Computed values

formula	symmetry	functional	computed band gap [eV]
monoclinic Ba4Ca8Al3Pb	Cm	r2SCAN	0.00